Simulation summary

Formula & System & Theory & Remark & Result \\
\hline
HCHO adsorbed on Ru(0001) precovered with 1.3 cod per nm² & 1.59 nm² cell, cod: 1,5-cyclooctadiene & rev-vdW-DF2 & - & total net Bader charge summed over the adsorbate atoms -0.68 e; adsorption-induced work function change -0.02 eV; highest unscaled harmonic adsorbate frequency ω_max 2932 cm^-1 \\
adsorbed SiH3 on Mo(321) with preadsorbed I at 6.3 atoms/nm² & simulation cell of 1.11 nm² in the surface plane & rev-vdW-DF2 & - & total net Bader charge summed over the adsorbate atoms -0.54 e; adsorption-induced work function change -0.07 eV; highest unscaled harmonic adsorbate frequency ω_max 2073 cm^-1 \\
RuCp2 adsorbed on bare diamond(100), with symmetric dimers (2×1) & molecular adsorption, coverage 0.99 nm⁻² & r²SCAN+rVV10 & partly dissociated, with a bond stretched by over 18%; at best metastable, as a reacted form is lower in r2SCAN+rVV10 & q_ads (Bader, net) 0.49 e; adsorption-induced vacuum level shift -1.50 eV \\
CH3NHCH adsorbed on Co/Si-terminated CoSi2(110) & - & rev-vdW-DF2 & - & total net Bader charge summed over the adsorbate atoms -0.61 e; adsorption-induced work function change at a coverage of one adsorbate per 1.21 nm² -0.86 eV; highest unscaled harmonic adsorbate frequency ω_max 3309 cm^-1 \\
SiH3(NMe2) adsorbed on Ge(111), with one H on each top Ge atom & molecular adsorption, coverage 0.80 nm⁻² & r²SCAN+rVV10 & - & q_ads (Bader, net) 0.01 e; adsorption-induced vacuum level shift -0.13 eV \\
tmeda adsorbed on Si-terminated NiSi2(111) precovered with 5.2 Cl per nm² & 1.15 nm² cell, tmeda: tetramethylethylenediamine & rev-vdW-DF2 & - & total net Bader charge summed over the adsorbate atoms 0.10 e; adsorption-induced work function change -0.93 eV; highest unscaled harmonic adsorbate frequency ω_max 3097 cm^-1 \\
SiH3(NMe2) adsorbed on Cu(100), with half a layer of Cl in fourfold hollows (c(2×2)) & molecular adsorption, coverage 0.99 nm⁻² & r²SCAN+rVV10 & - & q_ads (Bader, net) 0.06 e; work function change upon adsorption -0.19 eV \\
Ru(CH2C(CH)CH2)(CO)3 adsorbate on the (Al,Ru)-terminated RuAl(110) slab & - & rev-vdW-DF2 & a ligand is bound by another atom than usual & total net Bader charge summed over the adsorbate atoms -2.67 e; adsorption-induced work function change at a coverage of one adsorbate per 1.77 nm² 0.04 eV; highest unscaled harmonic adsorbate frequency ω_max 3091 cm^-1 \\
atomic H adsorbed on Al-terminated Al3Ti(110) precovered with 17.1 H per nm² & 1.4 nm² cell & rev-vdW-DF2 & the search may have missed a lower arrangement of the layer & total net Bader charge summed over the adsorbate atoms -0.82 e; adsorption-induced work function change 0.02 eV; highest unscaled harmonic adsorbate frequency ω_max 1199 cm^-1 \\
adsorbed CH3CHCHC on θ-CuAl2(101) with mixed Al/Cu termination & - & rev-vdW-DF2 & - & total net Bader charge summed over the adsorbate atoms -2.00 e; adsorption-induced work function change at a coverage of one adsorbate per 1.41 nm² -0.21 eV; highest unscaled harmonic adsorbate frequency ω_max 3004 cm^-1 \\
RhO(cod) adsorbed on Rh(100) & cod: 1,5-cyclooctadiene & rev-vdW-DF2 & - & total net Bader charge summed over the adsorbate atoms -0.34 e; adsorption-induced work function change at a coverage of one adsorbate per 1.82 nm² -0.77 eV; highest unscaled harmonic adsorbate frequency ω_max 3025 cm^-1 \\
SiHCl3/h-BN (freestanding monolayer) & molecular adsorption, coverage 0.74 nm⁻² & r²SCAN+rVV10 & - & q_ads (Bader, net) 0.00 e; adsorption-induced vacuum level shift -0.21 eV \\
acetylacetone (enol) adsorbed on hydroxylated MgO(111), with 13.1 bridging OH per nm² & molecular adsorption, coverage 1.09 nm⁻² & r²SCAN+rVV10 & at best metastable, as a reacted form is lower in r2SCAN+rVV10 & q_ads (Bader, net) -0.02 e; adsorption-induced vacuum level shift 0.15 eV \\
CH3OH adsorbed on Ir(211) precovered with 1.6 (EtCp) per nm² & 1.82 nm² cell & rev-vdW-DF2 & - & total net Bader charge summed over the adsorbate atoms 0.06 e; adsorption-induced work function change -0.21 eV; highest unscaled harmonic adsorbate frequency ω_max 3415 cm^-1 \\
Ti(C6H6)2/C54-TiSi2(111) (Si-terminated, Si precoverage 8.8 nm⁻²) & simulation cell of 1.82 nm² in the surface plane & rev-vdW-DF2 & the search may have missed a lower arrangement of the layer & total net Bader charge summed over the adsorbate atoms 0.66 e; adsorption-induced work function change -1.41 eV; highest unscaled harmonic adsorbate frequency ω_max 3127 cm^-1 \\
BF3 adsorbed at the bare (110) facet of GaAs & molecular adsorption, coverage 0.74 nm⁻² & r²SCAN+rVV10 & - & q_ads (Bader, net) -0.33 e; adsorption-induced vacuum level shift 0.37 eV \\
Al(CH3)3 adsorbed on Al-terminated γ-TiAl(110) precovered with 3.7 CH3CH(CH3)O per nm² & simulation cell of 1.37 nm² in the surface plane & rev-vdW-DF2 & an adsorbed state may be short-lived; it may split as it lands; the search may have missed a lower arrangement of the layer & total net Bader charge summed over the adsorbate atoms 0.00 e; adsorption-induced work function change 0.11 eV; highest unscaled harmonic adsorbate frequency ω_max 3008 cm^-1 \\
Hf(NMe2)4 adsorbed on GaN(10-10), with one NH2 on each top Ga and one H on each top N & molecular adsorption, coverage 1.01 nm⁻² & r²SCAN+rVV10 & - & q_ads (Bader, net) -0.02 e; adsorption-induced vacuum level shift 0.63 eV \\
cyclo[CH(SiH)CHCHCHCH] adsorbed on Si/Ti-terminated Ti5Si3(0001) & - & rev-vdW-DF2 & the program warned about an electronic state; some starts fell apart, so it may be short-lived & total net Bader charge summed over the adsorbate atoms -1.14 e; adsorption-induced work function change at a coverage of one adsorbate per 1.44 nm² -0.44 eV; highest unscaled harmonic adsorbate frequency ω_max 3104 cm^-1 \\
SiH2Cl2 adsorbed on hydroxylated monoclinic ZrO2(001) with 7.5 × 10¹⁴ bridging OH per cm² & molecular adsorption, coverage 0.93 nm⁻² & r²SCAN+rVV10 & partly dissociated, with a bond stretched by over 18% & q_ads (Bader, net) 0.09 e; adsorption-induced vacuum level shift 0.36 eV \\
RuCl4 on Ru/Si-terminated CsCl-type RuSi(110) precovered with 12.3 H atoms per square nanometre & simulation cell of 0.97 nm² in the surface plane & rev-vdW-DF2 & the surface itself rearranges; the layer rearranges into a higher form than its reference, and a lower one may exist & total net Bader charge summed over the adsorbate atoms -1.43 e; adsorption-induced work function change 0.07 eV; highest unscaled harmonic adsorbate frequency ω_max 320 cm^-1 \\
Pt(111) with adsorbed Pt(CH2)(CH3)(CO)2 & - & rev-vdW-DF2 & a bond is so stretched that an adsorbate may be little more than its pieces; a ligand is bound by another atom than usual & total net Bader charge summed over the adsorbate atoms -0.09 e; adsorption-induced work function change at a coverage of one adsorbate per 1.29 nm² -0.35 eV; highest unscaled harmonic adsorbate frequency ω_max 3060 cm^-1 \\
Ni(acac)2 adsorbed on Al/Ni-terminated NiAl(110) precovered with 1.2 acac per nm² & 1.64 nm² cell, acac: acetylacetonate & rev-vdW-DF2 & - & total net Bader charge summed over the adsorbate atoms -2.20 e; adsorption-induced work function change -0.37 eV \\
Ru(EtCp)2 adsorbed on bare TiN(111), ending in Ti & molecular adsorption, coverage 0.68 nm⁻² & r²SCAN+rVV10 & the program warned about an electronic state; partly dissociated, with a bond stretched by over 18%; may include a change of the slab's magnetic state; the slab's magnetism is unchecked; the slab's magnetism is probably much exaggerated; at best metastable, as a reacted form is lower in r2SCAN+rVV10 & q_ads (Bader, net) -4.34 e; work function change upon adsorption -1.20 eV; unsigned net spin moment of the adsorbate by Hirshfeld population analysis 0.12 μB \\
CH adsorbed on the Si-terminated NbSi2(10-12) surface pre-covered by 3.9 Cl nm⁻² & simulation cell of 1.53 nm² in the surface plane & rev-vdW-DF2 & - & total net Bader charge summed over the adsorbate atoms -1.71 e; adsorption-induced work function change -0.08 eV; highest unscaled harmonic adsorbate frequency ω_max 3058 cm^-1 \\
SiHCl3 adsorbed on Ni/Si-terminated NiSi(111) precovered with 0.6 iPr-dad per nm² & 1.54 nm² cell, iPr-dad: 1,4-diisopropyl-1,4-diazabutadiene & rev-vdW-DF2 & - & total net Bader charge summed over the adsorbate atoms -0.08 e; adsorption-induced work function change 0.25 eV; highest unscaled harmonic adsorbate frequency ω_max 2195 cm^-1 \\
Zr(MeCp)2(CH3) adsorbed on Si-terminated ZrSi2(021) (axes c < a < b) & - & rev-vdW-DF2 & - & total net Bader charge summed over the adsorbate atoms 0.00 e; adsorption-induced work function change at a coverage of one adsorbate per 1.53 nm² -1.41 eV; highest unscaled harmonic adsorbate frequency ω_max 3151 cm^-1 \\
AlH3(N(CH3)3) adsorbed on Al/Sc-terminated Al3Sc(111) precovered with 7.7 Br per nm² & simulation cell of 1.16 nm² in the surface plane & rev-vdW-DF2 & an adsorbed state may be short-lived; only a state on top of the layer, and a chemisorbed one may have been missed; it may split as it lands & total net Bader charge summed over the adsorbate atoms 0.01 e; adsorption-induced work function change -0.01 eV; highest unscaled harmonic adsorbate frequency ω_max 3051 cm^-1 \\
pyridine adsorbed on 4H-SiC(000-1), with one H on each top C atom & molecular adsorption, coverage 1.02 nm⁻² & r²SCAN+rVV10 & - & q_ads (Bader, net) 0.00 e; adsorption-induced vacuum level shift -0.07 eV \\
aniline adsorbed on fluorinated α-Al2O3(0001), with 5.1 terminal F and 5.1 bridging F per nm² & molecular adsorption, coverage 0.73 nm⁻² & r²SCAN+rVV10 & - & q_ads (Bader, net) 0.07 e; adsorption-induced vacuum level shift -1.40 eV \\
isopropyl alcohol (IPA) on a clean Al(111) surface & molecular adsorption, coverage 0.91 nm⁻² & r²SCAN+rVV10 & some Bader basins are ill defined & q_ads (Bader, net) -0.11 e \\
WCl5 adsorbate on an unpassivated Si0.5Ge0.5(100) substrate, p(2×2) buckled-dimer reconstruction & molecular adsorption, coverage 0.82 nm⁻² & r²SCAN+rVV10 & distant slab atoms move, so it may depend on the cell's size; one random arrangement of the alloy; at best metastable, as a reacted form is lower in r2SCAN+rVV10; some Bader basins are ill defined & q_ads (Bader, net) -1.44 e \\